DFT results

- CrTiWO6 [P42nm]: r2SCAN+U bulk modulus K 242 GPa
- Ba4Mg3Ag2 [C2/m]: r²SCAN bulk modulus K 16 GPa